Calculations on an O atom (bonded to 2 In, 1 Ga and 2 Zn; 3.01 Å from the defect) at an O vacancy (charge 0; the missing O was bonded to 1 In, 1 Ga and 2 Zn; nearest metals In at 1.7 Å, Zn at 1.9 Å, Zn at 2.1 Å, Ga at 2.6 Å and In at 3.3 Å) in amorphous InGaZnO4 with LAK on r2SCAN geometries (remark: such values missed their lab check; a learned potential made the glass) yield a quadrupole coupling C_Q of ¹⁷O of 1.19 MHz.
Calculations on an O atom (bonded to 3 In at 2.04 to 2.14 Å) in amorphous In2O3 (defect-free, quenched sample 2) with r²SCAN (remark: such values missed their lab check; a learned potential made the glass) yield a quadrupole coupling C_Q of ¹⁷O of 5.60 MHz and a field-gradient asymmetry η of 0.25.
Calculations on an O atom (bonded to 3 In; to 4 In without the defect; 2.99 Å from the defect) at an O vacancy (charge +2; the missing O was bonded to 2 In, 1 Ga and 1 Zn; nearest metals Ga at 2.1 Å, In at 2.4 Å, In at 2.5 Å, Zn at 2.7 Å and In at 3.0 Å) in a-In–Ga–Zn–O with cation ratio In:Ga:Zn = 4:2:3 with LAK on r2SCAN geometries (remark: such values missed their lab check; a learned potential made the glass) yield a quadrupole coupling C_Q of ¹⁷O of -3.26 MHz.
Calculations on an O atom (bonded to 2 Ga and 1 Zn; 2.92 Å from the defect) at interstitial H (charge +1; as a hydroxyl; nearest metals In at 2.6 Å, Ga at 2.6 Å, In at 2.7 Å, Ga at 2.7 Å and Ga at 3.0 Å) in a-In–Ga–Zn–O with cation ratio In:Ga:Zn = 2:2:1 with LAK on r2SCAN geometries (remark: such values missed their lab check; a learned potential made the glass) yield a quadrupole coupling C_Q of ¹⁷O of 5.60 MHz.
With LAK on r2SCAN geometries, we obtain for an O atom (bonded to 2 In, 1 Ga and 1 Zn; 3.22 Å from the defect) at an O vacancy (charge +2; the missing O was bonded to 2 In, 1 Ga and 1 Zn; nearest metals In at 2.3 Å, In at 2.3 Å, Zn at 2.5 Å, Ga at 2.9 Å and In at 3.3 Å) in a-In–Ga–Zn–O with cation ratio In:Ga:Zn = 5:1:3 (remark: such values missed their lab check; a learned potential made the glass; the structure isn't a minimum in HSE06; includes a lasting rearrangement of the glass) a quadrupole coupling C_Q of ¹⁷O of 2.41 MHz.
With LAK on r2SCAN geometries, we obtain for an O atom (bonded to 3 In and 1 Zn; 3.33 Å from the defect) at an O vacancy holding one H (charge -1; as H on metal; the missing O was bonded to 2 In and 1 Ga; nearest metals In at 1.7 Å, In at 1.8 Å, In at 2.1 Å, In at 3.0 Å and In at 3.6 Å) in a-In–Ga–Zn–O with cation ratio In:Ga:Zn = 4:1:1 (remark: such values missed their lab check; a learned potential made the glass; it may ionize in a larger cell; metals trap two of the electrons, and in HSE06 such forms are almost never as stable as charge +1) a quadrupole coupling C_Q of ¹⁷O of 2.75 MHz.
Calculations on an O atom (bonded to 3 Ga; 2.88 Å from the defect) at interstitial H (charge -1; as H on metal; nearest metals Zn at 1.7 Å, Zn at 1.7 Å, Ga at 2.8 Å, Ga at 3.0 Å and Ga at 3.4 Å) in a-In–Ga–Zn–O with cation ratio In:Ga:Zn = 1:3:2 with r²SCAN (remark: such values missed their lab check; a learned potential made the glass; usually not the lowest form at this charge) yield a quadrupole coupling C_Q of ¹⁷O of 6.23 MHz and a field-gradient asymmetry η of 0.12.
With HSE06 on r2SCAN geometries, we obtain for an O atom (bonded to 2 In and 2 Zn; 2.78 Å from the defect) at an O vacancy (charge 0; the missing O was bonded to 1 In and 3 Zn; nearest metals Zn at 1.4 Å, Zn at 1.8 Å, Zn at 1.9 Å, In at 2.3 Å and Zn at 3.0 Å) in amorphous In-Zn oxide (In:Zn = 1:1) (remark: such values missed their lab check; a learned potential made the glass) a quadrupole coupling C_Q of ¹⁷O of 2.41 MHz.
With HSE06 on r2SCAN geometries, we obtain for an O atom (bonded to 1 In and 2 Ga; 3.65 Å from the defect) at an O vacancy holding one H (charge -1; as H on metal; the missing O was bonded to 4 In; nearest metals In at 2.1 Å, In at 2.3 Å, In at 2.3 Å, In at 2.6 Å and Ga at 3.1 Å) in amorphous In-Ga-O with In:Ga = 1:1 (remark: such values missed their lab check; a learned potential made the glass; it may ionize in a larger cell; metals trap two of the electrons, and in HSE06 such forms are almost never as stable as charge +1) a quadrupole coupling C_Q of ¹⁷O of 3.52 MHz.
Calculations on an O atom (bonded to 4 Zn; 2.92 Å from the defect) at interstitial H (charge +1; as a hydroxyl; nearest metals Zn at 2.5 Å, Zn at 2.6 Å, In at 2.8 Å, Zn at 2.8 Å and Zn at 2.9 Å) in amorphous In-Ga-Zn oxide (In:Ga:Zn = 1:1:2) with r²SCAN (remark: such values missed their lab check; a learned potential made the glass) yield a quadrupole coupling C_Q of ¹⁷O of -0.90 MHz and a field-gradient asymmetry η of 0.82.
With LAK on r2SCAN geometries, we obtain for an O atom (bonded to 1 Ga and 2 Zn at 1.80 to 1.89 Å) in a-In–Ga–Zn–O with cation ratio In:Ga:Zn = 1:3:6 (quenched, defect-free, sample ID 2) (remark: such values missed their lab check; a learned potential made the glass) a quadrupole coupling C_Q of ¹⁷O of 2.79 MHz.
With LAK on r2SCAN geometries, we obtain for an O atom (bonded to 2 Ga and 1 Zn; 3.86 Å from the defect) at interstitial H (charge +1; as a hydroxyl; nearest metals Zn at 2.3 Å, Ga at 2.4 Å, Zn at 2.6 Å, Zn at 2.8 Å and Ga at 3.1 Å) in amorphous Ga-Zn-O with Ga:Zn = 2:1 (remark: such values missed their lab check; a learned potential made the glass) a quadrupole coupling C_Q of ¹⁷O of 4.44 MHz.
Calculations on an O atom (bonded to 2 In and 1 Ga; 2.89 Å from the defect) at interstitial H (charge +1; as a hydroxyl; nearest metals In at 2.5 Å, Ga at 2.5 Å, In at 2.6 Å, Ga at 3.0 Å and Ga at 3.0 Å) in a-In–Ga–Zn–O with cation ratio In:Ga:Zn = 1:2:1 with LAK on r2SCAN geometries (remark: such values missed their lab check; a learned potential made the glass; includes a lasting rearrangement of the glass) yield a quadrupole coupling C_Q of ¹⁷O of 4.63 MHz.
Calculations on an O atom (bonded to 1 In, 1 Ga and 2 Zn; 3.58 Å from the defect) at interstitial H (charge -1; as a hydroxyl; nearest metals Zn at 2.4 Å, Zn at 2.4 Å, Ga at 3.1 Å, In at 3.4 Å and Ga at 3.4 Å) in a-In–Ga–Zn–O with cation ratio In:Ga:Zn = 1:1:4 with r²SCAN (remark: such values missed their lab check; a learned potential made the glass; metals trap two of the electrons, and in HSE06 such forms are almost never as stable as charge +1) yield a quadrupole coupling C_Q of ¹⁷O of -2.63 MHz and a field-gradient asymmetry η of 0.62.
With LAK on r2SCAN geometries, we obtain for an O atom (bonded to 1 In, 1 Ga and 1 Zn; 2.45 Å from the defect) at interstitial H (charge -1; as H on metal; nearest metals Zn at 1.6 Å, Ga at 1.8 Å, In at 3.0 Å, In at 3.2 Å and Zn at 3.3 Å) in a-In–Ga–Zn–O with cation ratio In:Ga:Zn = 2:1:1 (remark: such values missed their lab check; a learned potential made the glass; usually not the lowest form at this charge) a quadrupole coupling C_Q of ¹⁷O of 4.82 MHz.
Calculations on an O atom (bonded to 3 In and 1 Ga; 2.79 Å from the defect) at interstitial H (charge -1; as H on metal; nearest metals In at 1.8 Å, In at 2.2 Å, In at 2.5 Å, In at 3.0 Å and In at 3.1 Å) in amorphous In-Ga oxide (In:Ga = 3:1) with r²SCAN (remark: such values missed their lab check; a learned potential made the glass; usually not the lowest form at this charge) yield a quadrupole coupling C_Q of ¹⁷O of 2.67 MHz and a field-gradient asymmetry η of 0.72.
With LAK on r2SCAN geometries, we obtain for an O atom (bonded to 3 Ga; to 4 Ga without the defect; 3.00 Å from the defect) at an O vacancy (charge 0; the missing O was bonded to 3 Ga; nearest metals Ga at 1.6 Å, Ga at 1.6 Å, Ga at 3.0 Å, Ga at 3.1 Å and Ga at 3.8 Å) in amorphous Ga2O3 (remark: such values missed their lab check; a learned potential made the glass) a quadrupole coupling C_Q of ¹⁷O of 4.96 MHz.